[r2SCAN+rVV10] calcium magnesium germanide (CaMgGe) (P4/nmm): E_f = -0.64 eV per atom